Crystal  Symmetry  System  Method  Remark  Result
Na$_{2}$PtS$_{2}$  No. 71  (010) face, 13.2 Å thick layer  PET-OMat-S+D3(BJ) (machine-learned potential)  -  specific surface energy 0.65 J/m^2
Ba2MgRuO6  Fm-3m  Os substituting for Ru, 1 in 4  DFT (PBEsol)  not the ground state  substitution energy -1.28 eV
Lu$_{2}$Te$_{3}$  No. 148  Zr substituting for Lu (ZrLu) (site 2 of 3), sublattice concentration 1/12  r2SCAN+D3(BJ)-ATM  -  total spin moment per cell 1 μB; largest local spin magnetic moment μ$_{spin}$ 0.531 μB
LaVNiP2  I-4m2  -  vdW-DF  -  magnetization M 0.35 μ_B/atom